At the G₀W₀@r2SCAN level, lanthanum iron silicide (LaFe2Si2) (space group I4/mmm, tetragonal) (start: r²SCAN) shows a quasiparticle weight Z at the Fermi level by G0W0 from r2SCAN of 0.61, a narrowing of the bands at the Fermi level by G0W0 from r2SCAN of 17 % and an occupied bandwidth by G0W0 from r2SCAN of 5.60 eV.
At the r2SCAN meta-GGA level, the (102) facet of LiSr3Pd intermetallic (space group Pnma, orthorhombic) shows a work function of 2.61 eV.
According to r2SCAN meta-GGA, titanium niobium carbide (Ti5NbC3) (space group C2/m, monoclinic) (no spin) has a density of 5.09 g/cm³, a cohesive energy of 6.56 eV/atom and a states at Fermi level of 0.517 per eV per atom.
At the r2SCAN meta-GGA level, strontium calcium phosphide (Sr2CaP2) (space group Pnma, orthorhombic) shows a density of 3.18 g/cm³, an energy above competing phases of 63 meV/atom and a cohesive energy of 3.74 eV/atom.
At the r2SCAN+rVV10 level, the (100) facet of MgXe7I8F56 (space group C2/m, monoclinic) (remark: perhaps lowered by a distortion) shows a surface energy of 0.22 J/m².
At the DD-r2SCANH with spin-orbit coupling level, ordered Ge0.5Si0.5O2 (space group I-4, tetragonal) shows a calculated band gap of 9.54 eV.
At the r2SCAN meta-GGA level, the (011) surface of ZrTa2C2 (space group Immm) shows a surface energy of 2.73 J/m².
According to r2SCAN meta-GGA, TaPd2 (space group Immm) has a bulk modulus of 224 GPa.